An O atom (bonded to 1 In and 2 Ga; to 1 In, 2 Ga and 1 Zn without the defect; 3.97 Å from the defect) at interstitial H (charge -1; as H on metal; nearest metals Zn at 1.6 Å, Ga at 1.8 Å, Ga at 2.4 Å, Ga at 2.8 Å and Ga at 2.9 Å) in amorphous indium gallium zinc oxide with an atomic ratio of In:Ga:Zn = 1:4:1 was studied in LAK on r2SCAN geometries (remark: such values missed their lab check; a learned potential made the glass; usually not the lowest form at this charge; includes a lasting rearrangement of the glass), where its quadrupole coupling C_Q of ¹⁷O equals 4.63 MHz.
A nearest-neighbor H_{i}–Ti_{Hf} pair in orthorhombic hafnium(IV) oxide (HfO2) [#29] (charge 0, C1 symmetry, local vibrational mode: the 2nd highest of 3, a bend or wag of H across its bond to O) was studied in r2SCAN meta-GGA, where its share of the mode's kinetic energy (on the defect's H) equals 0.92 and its share of the mode's kinetic energy (on an O 0.97 Å from the defect's H) equals 0.02.
Pd at the coincidence interface of Rh(111) with β-Si3N4(0001) (substituting for Rh 0.9 Å from the interface plane, one solute atom per 1.56 nm², matched at 25:3 surface cells, rotated by 30°, Si3N4 strained by 2% and 2%) was studied in r2SCAN meta-GGA (remark: not checked against measurements; an idealized interface, with no sites tried inside the Si3N4), where its segregation energy from a substitutional site in bulk Rh (negative if bound) equals -0.40 eV.
Within r2SCAN meta-GGA, a free-standing 0.21 nm thick (11-20) film of Al3Ir [P63/mmc] (1 atomic layer) (remark: partly reconstructed from the ideal cut) is found to have a density of states at the Fermi level of 0.603 states/(eV atom).
Within r2SCAN+rVV10, the reaction TaCl5 → TaCl4* + Cl* (dissociative adsorption) on bare Si(100)-p(2×2) with buckled dimers (lateral cell size 1.18 nm²) is found to have a length of the new Ta-Si bond in the product of 2.54 Å and a length of the new Cl-Si bond in the product of 2.08 Å.
near-interface V_Ga, fully strained (pseudomorphic) Al0.5Ga0.5N on GaN(0001) (in GaN, 1.0 Å from interface 1 (GaN (0001), Ga face, against Al0.5Ga0.5N), 4 N neighbours) was studied in HSE06 hybrid DFT (remark: one site in one model), where its net spin moment (charge state -3) equals 0.00 μB and its shortest distance across the vacancy, N-N (charge state -3) equals 3.48 Å.
the reaction Ir(EtCp)(chd)* → Ir(EtCp)* + chd* on Ir(111) precovered with 3.7 NH per nm² (1.61 nm² cell, chd: 1,3-cyclohexadiene) was studied in RPBE//rev-vdW-DF2 (remark: the layer has a lower arrangement that the search missed; the search may have missed a lower arrangement of the layer; DFT didn't follow the whole path; the reactant is unbound in this method, so this means little), where its activation barrier from the adsorbed reactant equals 1.76 eV.
Within dielectric-dependent r2SCAN hybrid on r2SCAN geometries, Sb on As's site at the Ga core of the 30° Shockley partial in GaAs [F-43m] (Burgers vector 1/6⟨112⟩, line along ⟨110⟩, glide plane (111), core structure: glide set, with its core atoms paired along the line, one defect per 16.0 Å of line) (remark: the same calculation in r2SCAN missed its lab check in Si) is found to have a binding energy to the dislocation (positive if they attract, charge 0) of 0.25 eV.
Within r2SCAN meta-GGA, an extra B atom in amorphous WN (mean over cells, without zero-point energy) (remark: not checked against measurements; a most stable site has a host atom moved to another place, and a lower one may have been missed; one hop may have a higher saddle; an unconverged hop may be higher; for H in metallic glasses such barriers are mostly above the measured ones; a learned potential made the glass) is found to have an activation energy of diffusion of 3.28 eV.
An unsupported (110) film with a thickness of 2.97 nm, made of cubic gold dialuminide (AuAl2) [#225] (14-atomic-layer-thick film) was studied in r2SCAN meta-GGA (remark: not checked against measurements), where its excess energy over the bulk crystal (0 K) equals 0.101 eV/atom and its excess energy per nominal surface area (0 K) equals 1.34 J/m².
The point defect Bi_{N} in tetragonal dititanium nitride (Ti2N) [#136] (chemical potentials bounded by the elemental phases or spontaneous vacancy formation, competing compounds not considered) was studied in RPBE on r2SCAN geometries (remark: not checked against measurements), where its solution energy (Ti-rich, Bi from bulk Bi) equals 6.51 eV and its solution energy (N-rich, Bi from bulk Bi) equals 10.06 eV.
Within RPBE on r2SCAN geometries, W impurity in cubic trinickel silicide (Ni3Si) [#221] (chemical potentials bounded by the elemental phases or spontaneous vacancy formation, competing compounds not considered) (remark: not checked against measurements) is found to have an equilibrium activation energy of diffusion as an interstitial, from its most stable site (Ni-rich) of 6.02 eV and an equilibrium activation energy of diffusion as an interstitial, from its most stable site (Si-rich) of 4.80 eV.
Within r2SCAN meta-GGA, a Ga atom (bonded to 5 O; to 4 O without the defect; 2.56 Å from the defect) at interstitial H (charge -1; as a hydroxyl; nearest metals Ga at 2.5 Å, Ga at 2.6 Å, In at 2.6 Å, Ga at 2.8 Å and In at 2.8 Å) in amorphous In-Ga oxide (In:Ga = 1:2) (remark: such values missed their lab check; a learned potential made the glass; metals trap two of the electrons, and in HSE06 such forms are almost never as stable as charge +1; includes a lasting rearrangement of the glass) is found to have a quadrupole coupling C_Q of ⁷¹Ga of -24.1 MHz and a field-gradient asymmetry η of 0.21.
Within r2SCAN meta-GGA, Sb in place of Si at the MoSi2(110) (tetragonal) / TaN(0001) (WC-type, N-terminated) coincidence interface (0.71 nm² of interface per solute atom, surface cell ratio 4:9, relative rotation 0.1°, residual TaN strain 2.8% / 2.5%) (remark: not checked against measurements; an idealized interface, with no sites tried inside the TaN; the host has moments that may be an artifact; the fracture surfaces are metastable) is found to have a free-surface segregation energy from a substitutional site in bulk MoSi2 (negative if bound) (solute on the MoSi2 fracture surface) of -3.25 eV.
A C vacancy (charge -2; 3.7 Å into the 4H-SiC from the interface; nearest its centre are Si at 1.3 Å, Si at 1.8 Å and Si at 1.9 Å) in a stack of SiO2 on 4H-SiC(1-100) was studied in PBEsol on HSE06 geometries (remark: atoms' shifts narrowly missed their lab check; one small model of the interface), where its initial-state C 1s binding-energy shift caused by the defect (one atom 3.1 Å from the defect's centre, the 3rd highest in value of 3 sorts there) equals -1.09 eV, its initial-state C 1s binding-energy shift caused by the defect (one atom 3.1 Å from the defect's centre, the 2nd highest in value of 3 sorts there) equals -0.95 eV, its initial-state C 1s binding-energy shift caused by the defect (one atom 3.1 Å from the defect's centre, the highest in value of 3 sorts there) equals -0.70 eV, its initial-state Si 2p binding-energy shift caused by the defect (one atom 3.2 Å from the defect's centre) equals -0.94 eV, its initial-state C 1s binding-energy shift caused by the defect (mean over 4 atoms 3.2 Å from the defect's centre, the lower in value of 2 sorts there) equals -0.97 eV and its initial-state C 1s binding-energy shift caused by the defect (one atom 3.2 Å from the defect's centre, the higher in value of 2 sorts there) equals -0.90 eV.
Within DD-PBE0 on HSE06 geometries, a nearest-neighbor Ga_{Hf}–C_{O} pair in hafnium zirconate (HfZrO4) [#7] (polar orthorhombic phase, Hf and Zr in alternate (001) planes, charge 0, spin 1/2, on the O site with 2 Hf and 1 Zr at a mean 2.11 Å, about C1 symmetry, nucleus: O with 1 C at 1.44 Å, 1 Hf at 2.11 Å and 2 Zr at 2.24 to 2.83 Å, 1.44 Å from the atom with the most spin) (remark: this charge is never the stable one) is found to have an isotropic ¹⁷O hyperfine coupling a of -5.27 MHz, an axial ¹⁷O hyperfine coupling b (A∥ = a + 2b) of -12.2 MHz, a quadrupole coupling eQVzz/h of ¹⁷O of -7.40 MHz and a net spin on the atom (in its Voronoi cell) of 0.072 electrons.
Within RPBE ΔSCF on r2SCAN+rVV10 geometries, a Si atom (in C3H10NSi; bonded to N and 3 C) of the adsorbed product of the step SiMe3(NHSiMe3) → SiMe3* + NHSiMe3* on bare TiN(100) surface (coverage 0.86 × 10¹⁴ cm⁻²) (remark: its lab check passed, but had no case like this; the program warned about the relaxation's electronic state; the product may have lower forms; the hole is probably overscreened in this small cell) is found to have a core-level Si 2p3/2 binding energy (from the Fermi level, calibrated to one measured line) of 101.23 eV.
A nearest-neighbor Ga_{Si}–Cl_{C} pair in 4H-carborundum (4H polytype, charge +1, spin 1/2, on the hexagonal site of C and the hexagonal site of Si, about Cs symmetry, nucleus: Si with 4 C at 1.88 to 1.90 Å and 1 Si at 2.63 Å, 2.63 Å from the atom with the most spin, mean of 2 alike) was studied in DD-PBE0 on HSE06 geometries, where its net spin on the atom (in its Voronoi cell) equals 0.050 electrons.
F at an S vacancy near the interface of hexagonal BN with monolayer MoS2 (d = 1.5 Å from interface 1 into ML MoS2) was studied in HISS (remark: one site in one model; one charge is only metastable; includes a wider rearrangement of the stack; the same calculation in HSE06 missed its lab check), where its transition level above valence band of monolayer MoS2 (0/-1) equals 2.21 eV.
SrZrO3 (perovskite, 8 f.u.) with 1 Zn-for-Zr and 2 Ta-for-Zr substitutions (lowest-energy configuration found, zero stress, space group P-1, pseudocubic axes with a ≤ b ≤ c) was studied in PBEsol on r2SCAN+rVV10 geometries (remark: not checked against measurements), where its mean Born effective charge of Sr along a equals 2.54 e, its mean Born effective charge of Sr along b equals 2.50 e, its mean Born effective charge of Sr along c equals 2.55 e, its mean Born effective charge of Zn along a equals 2.74 e, its mean Born effective charge of Zn along b equals 2.85 e and its mean Born effective charge of Zn along c equals 2.83 e.
Within r2SCAN+rVV10, the reaction O-H* + O-AlBr2* → (O)2AlBr* + HBr (later ligand exchange; following O-H* + AlBr3 → O-AlBr2* + HBr; the grafted Al is bonded to one O and one OH of the surface) on a-SiO2 with 4.1 OH/nm² (lateral cell area of 1.45 nm²) (remark: one patch of a glass that a learned potential made; other bonds change too) is found to have a zero-point correction to the reaction energy (to the separated products) of -0.15 eV.
Within G₀W₀@r2SCAN + r2SCAN+rVV10 relaxation energies, the point defect C_{i} in 2H-molybdenum(IV) selenide [#194] (remark: not converged with the cell's size; a lower state may be missing; a charge may not be stable; not checked against measurements) is found to have a transition level above valence band (+1/0) of -0.02 eV.
a-Ni72Al18C10 (melt-quenched, aligned starting moments) was studied in r2SCAN on PBEsol geometries (remark: some light atoms bonded to each other; this functional tends to overestimate metals' moments; a learned potential made the glass), where its mean size of an atom's magnetic moment equals 0.04 μB and its largest size of an atom's magnetic moment equals 0.41 μB.
A nearest-neighbor Si_{Ge}–N_{Ge} pair in germanium (Ge) (at the measured lattice, charge -1, Cs symmetry, local vibrational mode: the highest of 5, shared by the defect's N and Si) was studied in r2SCAN meta-GGA, where its share of the mode's kinetic energy (on the defect's N) equals 0.75, its share of the mode's kinetic energy (on the defect's Si) equals 0.24 and its angle of the motion from a ⟨111⟩ direction (for the defect's N) equals 17 degrees.
Within r2SCAN meta-GGA, an O atom (bonded to 1 In and 3 Zn; 3.48 Å from the defect) at an O vacancy holding one H (charge +1; as H on metal; the missing O was bonded to 1 In and 3 Zn; nearest metals In at 1.8 Å, Zn at 2.1 Å, Zn at 2.2 Å, Zn at 2.2 Å and In at 3.3 Å) in amorphous In-Zn oxide (In:Zn = 1:3) (remark: such values missed their lab check; a learned potential made the glass) is found to have a quadrupole coupling C_Q of ¹⁷O of -2.38 MHz and a field-gradient asymmetry η of 0.83.
antimony interstitial in amorphous Ta50N32O18 (largest-void insertion with ionic relaxation, mean of the per-site values) was studied in PBEsol on r2SCAN geometries (remark: not checked against measurements; a learned potential made the glass; the glass settled further at some sites), where its solution energy (against bulk Sb) equals 0.86 eV.
A nearest-neighbor N_{i}–B_{Al} pair in aluminium nitride (AlN) (charge +1, Cs symmetry, local vibrational mode: the highest of 2, mainly a stretch of N-N) was studied in RPBE at r2SCAN's lattice (remark: the ground state's spin is unsure), where its harmonic wavenumber equals 1433 cm-1.
Within r2SCAN on HSE06 geometries, a nearest-neighbor N_{O}–Hf_{Y} pair in cubic yttrium sesquioxide [#206] (charge -1, spin 1/2, on the Y site with 6 O at a mean 2.28 Å, about C1 symmetry, nucleus: Y with 6 O at 2.28 to 2.36 Å, with the most spin) is found to have a net spin on the atom (in its Voronoi cell) of 0.175 electrons.
Within r2SCAN+rVV10, a shorted FeCAP made of (001)-oriented Pca21 Hf0.5Zr0.5O2 and W(110) electrodes (8 cation planes thick, ordered alloy, bcc W strained to fit the film, abrupt single-domain model, polarization counted from cubic fluorite, with Hf in place of all the outermost cations at its top interface, polarized toward the top interface, at the interface that the polarization points away from) (remark: not checked against measurements) is found to have an areal density of contacts from the film's Hf to the electrode's W of 15.1 per nm², a shortest length of contacts from the film's Hf to the electrode's W of 2.95 Å and a mean length of contacts from the film's Hf to the electrode's W of 3.52 Å.
atomic N adsorbed on GaN(10-10), with one OH on each top Ga and one H on each top N (coverage of 1.01 × 10¹⁴ cm⁻²) was studied in HSE06-D3//r2SCAN+rVV10 (remark: not checked against measurements; at best metastable, as a reacted form is lower in r2SCAN+rVV10; a bond of the surface opens), where its adsorption energy (negative if bound) equals -1.13 eV and its adsorption energy (against half a free N2 molecule) equals 3.78 eV.
Within PBEsol ΔSCF on r2SCAN geometries, Be on Al's site next to Te on As's site in zinc-blende AlAs [F-43m] (charge 0, atom: Al with 3 As at 2.44 Å and 1 Te at 2.67 Å, 2.7 Å from the defect) (remark: such values missed their lab check, which had only other elements; one k-point can split like atoms by about 0.3 eV) is found to have a core-level Al 2p binding-energy shift (relative to the perfect crystal) of 0.22 eV.
Within HSE06 on r2SCAN geometries, an O atom (bonded to 3 Ga at 1.83 to 2.00 Å) (the higher in coupling of 2 such) in amorphous Ga2O3 (quenched structure 7, no defects) (remark: such values missed their lab check; a learned potential made the glass) is found to have a quadrupole coupling C_Q of ¹⁷O of 5.20 MHz.